DFT results

At the rev-vdW-DF2 level, a two-dimensional crystal of 3R-WS2 (2-layer) shows an energy of cleavage of 0.42 J/m^2.

According to GGA-PBEsol, Sr3Nb2TiO9 [P-3m1, No. 164] has a DOS within ~0.4 eV of EF of 0.217 states/eV per atom.

At the GGA-PBE level, Cs2NaYF6 [Fm-3m] shows a theoretical largest Eg near the Fermi energy of 6.904 eV and a theoretical gap between the highest occupied and lowest unoccupied levels of 6.904 eV.

At the SevenNet-0 (machine-learned potential) level, HgZn5Te6 [Cm, No. 8] shows a lowest zone-center optical phonon frequency (negative if imaginary) of 34.81 cm⁻¹.

According to optB88-vdW, Ti substituting for Nb (site 2 of 3) in TaNb5N6 [P-6m2] (6.67% Ti) has a DOS within ~0.4 eV of EF of 0.220 states/eV per atom.

According to GGA-PBEsol, BaNiS2 [P4/nmm, No. 129] has a formation energy from the elements of -1.30 eV/atom.

According to r²SCAN, an As substitutional on S (AsS) (next to 2 Mo and 1 Re) in MoReS2Te2 [Imm2, No. 44] (25% As doping) (remark: doubtful: the average over energy may be far from the value at the Fermi level itself, and can even change the other way) has a DOS within ~0.4 eV of EF of 0.509 states/eV per atom.

At the PBE+D3(BJ) level, a two-dimensional crystal of VSn2PtS8 [P2, No. 3] (1-layer slab) shows a cell length a of 6.181 angstrom and a unit-cell edge length b of 7.124 angstrom.

According to HSE06@PBE, the (010) surface of Mg2CdZnO4 [Amm2] (16.0 Å film) has a theoretical direct gap Eg,dir of 2.643 eV.

At the HSE06@PBE level, the (11-20) facet of InAl2P3 [P3m1, No. 156] (thickness t = 4.0 Å) shows a theoretical band-gap energy of 2.91 eV.

At the r2SCAN+D3(BJ)-ATM level, a sheet of Pt3S2Se4 [C2/m] (1 layer) shows an energy of cleavage of 0.29 J/m^2.

According to HSEsol, a Ti substitutional on Sc (TiSc) in ScBiO3 [R3c, No. 161] (1 out of 6) has a theoretical largest Eg near the Fermi energy of 3.043 eV, a theoretical gap between the highest occupied and lowest unoccupied levels of 0.816 eV, a net spin magnetisation per cell of 1 μ_B and a largest local magnetic moment (spin contribution) of 0.779 μ_B.

At the DFT-LDA level, a neutral Hg-on-Ga antisite (site 1 of 2) in defect chalcopyrite HgGa2Se4 [I-4] (35-atom cell, from the pure elements) (remark: doubtful: it includes the strain energy of another functional's geometry) shows a defect formation enthalpy ΔHf of 1.88 eV.

As measured, undoped TeO2 (α, P41212) has an optical gap of 3.75 eV. According to r²SCAN, neutral F in an interstitial position (F(i)) in α-TeO2 (24-atom supercell) has a theoretical largest Eg near the Fermi energy of 2.122 eV and a theoretical gap between the highest occupied and lowest unoccupied levels of 0.359 eV.

According to GGA-PBE, the (110) facet of MoGeSi [I4mm, No. 107] (thickness t = 9.3 Å) has a ⟨dNN⟩ of 2.569 angstrom, a z_max − z_min of the slab's atomic positions of 7.179 angstrom and a minimum atomic pair distance r_min of 2.517 angstrom.

At the r²SCAN level, the (100) surface of CaMnO3 [Pnma] (8.0 Å film) (remark: not the ground state) shows a largest local magnetic moment (spin contribution) of 2.852 μ_B.